compound, space group, method, formation energy [eV/atom]
MoMnAs₂, "P2₁/m, No. 11", r2SCAN, -0.37
Ru₄Ir₅, "I4/mmm, No. 139", r2SCAN, -0.02